With LDA, we obtain for TiTa (space group P21/m) an electronic DOS in a window of about ±0.2 eV centered on the Fermi energy of 1.471 states/eV per atom and a Fermi-surface average of vF of 2.745 10⁵ m/s.
Calculations on LuTaGe4 (space group Amm2) with r2SCAN yield an electronic DOS in a window of about ±0.2 eV centered on the Fermi energy of 0.253 states/eV per atom.
With LAK, we obtain for the indium tin antimonide InSnSb (space group P3m1) (+1.5% uniaxial strain along [0001]) an electronic DOS in a window of about ±0.2 eV centered on the Fermi energy of 0.360 states/eV per atom and a Fermi-surface average of vF of 7.423 10⁵ m/s.
With r2SCAN, we obtain for the Ta-Sn compound Ta₂Sn (space group I4/mmm) an electronic DOS in a window of about ±0.2 eV centered on the Fermi energy of 0.384 states/eV per atom and a Fermi-surface average of vF of 5.512 10⁵ m/s.
Calculations on the Sc-Mg-Al compound ScMgAl (space group Imma) with AM05 yield an electronic DOS in a window of about ±0.2 eV centered on the Fermi energy of 0.969 states/eV per atom.
With r2SCAN+rVV10, we obtain for the cerium iron germanide CeFeGe₃ (space group I4mm) (at 7.5 GPa) (remark: doubtful: the average over energy may be far from the value at the Fermi level itself, and can even change the other way) an electronic DOS in a window of about ±0.2 eV centered on the Fermi energy of 0.735 states/eV per atom.
With HSE06, we obtain for Mg2Pd3Ga (space group P-3m1) (on the lattice of Mg2Pd3Sn) an electronic DOS in a window of about ±0.2 eV centered on the Fermi energy of 0.321 states/eV per atom.
With MS-PBEl, we obtain for the Mo-In compound Mo₃In (space group Cmmm) an electronic DOS in a window of about ±0.2 eV centered on the Fermi energy of 0.624 states/eV per atom and a Fermi-surface average of vF of 4.969 10⁵ m/s.
With HSE06, we obtain for the titanium zirconium germanide TiZrGe (space group I4/mmm) (on the lattice of TiVGe) an electronic DOS in a window of about ±0.2 eV centered on the Fermi energy of 0.367 states/eV per atom.
Calculations on Sc2TeSe (space group P-6m2) (+4.5% uniaxial strain along [0001], other dimensions held) with HSEsol yield an electronic DOS in a window of about ±0.2 eV centered on the Fermi energy of 0.582 states/eV per atom and a Fermi-surface average of vF of 3.367 10⁵ m/s.
With HISS, we obtain for the tungsten niobium silicide WNb₂Si₂ (space group P4/mbm) an electronic DOS in a window of about ±0.2 eV centered on the Fermi energy of 0.391 states/eV per atom.
With LDA, we obtain for the nickel lead oxide NiPbO₃ (space group R3c) (remark: doubtful: the cells may be in different spin or electronic states, so their differences needn't come from the stated change) an electronic DOS in a window of about ±0.2 eV centered on the Fermi energy of 0.444 states/eV per atom.
With LAK, we obtain for the Ti-W-Cu compound TiWCu (space group P4/nmm) (+2.4% biaxial strain in the (110) plane) an electronic DOS in a window of about ±0.2 eV centered on the Fermi energy of 0.488 states/eV per atom.
Calculations on Ga₅N₄P (space group R3m) with r2SCAN+SOC yield an electronic DOS in a window of about ±0.2 eV centered on the Fermi energy of 0.043 states/eV per atom.
With PBEsol, we obtain for the Nb-W-Mo compound NbWMo₄ (space group Cmmm) an electronic DOS in a window of about ±0.2 eV centered on the Fermi energy of 0.502 states/eV per atom, a G_Hill of 121.3 GPa, a VRH-averaged elastic modulus E of 316.8 GPa, a Poisson's ratio (Hill) of 0.306, an aggregate compressional wave velocity VP of 6.100 km s⁻¹ and a vt (polycrystal) of 3.227 km s⁻¹.
Calculations on Sn₃S₂Te₄ (space group P3m1) (on the lattice of Zr3S2Te4) with vdW-DF3-opt2 yield an electronic DOS in a window of about ±0.2 eV centered on the Fermi energy of 0.581 states/eV per atom.
Calculations on the Ru-Cu compound RuCu (space group I4₁/amd) with LDA yield an electronic DOS in a window of about ±0.2 eV centered on the Fermi energy of 1.015 states/eV per atom and a Fermi-surface average of vF of 3.220 10⁵ m/s.
With PBEsol+SOC, we obtain for the cobalt indium antimonide CoInSb (space group F4̄3m) an electronic DOS in a window of about ±0.2 eV centered on the Fermi energy of 0.643 states/eV per atom.
With LDA+SOC, we obtain for the Zr-Ga-Al compound ZrGaAl₂ (space group I4/mmm) an electronic DOS in a window of about ±0.2 eV centered on the Fermi energy of 0.312 states/eV per atom and a Fermi-surface average of vF of 6.623 10⁵ m/s.
With AM05, we obtain for the Mo-Pd compound MoPd₃ (space group R3̄m) (+4.5% shear strain between [1-100] and [11-20]) an electronic DOS in a window of about ±0.2 eV centered on the Fermi energy of 1.014 states/eV per atom and a Fermi-surface average of vF of 3.920 10⁵ m/s.
With r2SCAN, we obtain for LaRu2Si2N (space group I4/mmm) (+1.5% uniaxial strain along [110]) an electronic DOS in a window of about ±0.2 eV centered on the Fermi energy of 0.217 states/eV per atom, a ΔE vs. the undeformed cell of 1.974 meV/atom and a stress along the uniaxial loading direction (positive for tension) of 2.803 GPa.
With HSE06, we obtain for the Re-Ir compound ReIr₃ (space group P6₃/mmc) (remark: doubtful) an electronic DOS in a window of about ±0.2 eV centered on the Fermi energy of 0.789 states/eV per atom.
With WC, we obtain for Ti₄C₂GeCd (space group P6̄m2) an electronic DOS in a window of about ±0.2 eV centered on the Fermi energy of 0.451 states/eV per atom.
Calculations on Sn₂Se₃Te (space group P3m1) with rev-vdW-DF2 yield an electronic DOS in a window of about ±0.2 eV centered on the Fermi energy of 0.286 states/eV per atom, a G_Hill of 12.14 GPa, a VRH-averaged elastic modulus E of 31.98 GPa, a single-crystal elastic constant C11 of 71.83 GPa, a single-crystal elastic constant C12 of 27.83 GPa and a single-crystal elastic constant C13 of 21.15 GPa.
Calculations on the Sc-Ru-Pd compound Sc₂RuPd (space group P4/mmm) with PBEsol yield an electronic DOS in a window of about ±0.2 eV centered on the Fermi energy of 0.307 states/eV per atom, a G_Hill of 62.61 GPa, a VRH-averaged elastic modulus E of 163.7 GPa, a single-crystal elastic constant C11 of 245.5 GPa, a single-crystal elastic constant C12 of 92.46 GPa and a single-crystal elastic constant C13 of 92.44 GPa.
With r2SCAN, we obtain for the titanium niobium carbide TiNb₃C₄ (space group Pm3̄m) (on the lattice of Nb3CrC4) an electronic DOS in a window of about ±0.2 eV centered on the Fermi energy of 0.315 states/eV per atom.
Calculations on TiIrZnCu (space group F-43m) with r2SCAN+SOC yield an electronic DOS in a window of about ±0.2 eV centered on the Fermi energy of 0.847 states/eV per atom and a Fermi-surface average of vF of 3.382 10⁵ m/s.
Calculations on the Ti-Cr-Fe compound Ti₂CrFe (space group Fm3̄m) with r2SCAN (remark: doubtful) yield an electronic DOS in a window of about ±0.2 eV centered on the Fermi energy of 0.851 states/eV per atom, a Fermi-surface average of vF of 3.193 10⁵ m/s, a spin polarization near EF of -68.60 % and a maximum local spin moment of 2.229 μB.
With PBEsol, we obtain for the niobium vanadium molybdenum boride NbV₂MoB₄ (space group Amm2) an electronic DOS in a window of about ±0.2 eV centered on the Fermi energy of 0.387 states/eV per atom, a G_Hill of 222.5 GPa, a VRH-averaged elastic modulus E of 533.0 GPa, a Poisson's ratio (Hill) of 0.198, an aggregate compressional wave velocity VP of 9.141 km s⁻¹ and a vt (polycrystal) of 5.610 km s⁻¹.
With PBEsol, we obtain for MgY3S (space group Pm-3m) an electronic DOS in a window of about ±0.2 eV centered on the Fermi energy of 0.865 states/eV per atom, a G_Hill of 39.18 GPa, a VRH-averaged elastic modulus E of 97.24 GPa, a single-crystal elastic constant C11 of 149.5 GPa, a single-crystal elastic constant C12 of 19.05 GPa and a single-crystal elastic constant C44 of 27.49 GPa.
Calculations on fcc iridium (space group Fm3̄m) with HSE06 yield an electronic DOS in a window of about ±0.2 eV centered on the Fermi energy of 0.700 states/eV per atom and a Fermi-surface average of vF of 9.853 10⁵ m/s.
Calculations on the Nb-Al-Ga compound Nb₆AlGa (space group Pm3̄) with SOGGA yield an electronic DOS in a window of about ±0.2 eV centered on the Fermi energy of 1.388 states/eV per atom.